{"compound": "Ni23Ge6Se4(001)", "space_group": "Amm2", "method": "r²SCAN+rVV10", "γ_surf [J/m^2]": 0.53}